Computed values

compound  space group  functional  formation enthalpy [eV/atom]
La16Pd15SnSb32  I-42m  r2SCAN+rVV10  -1.0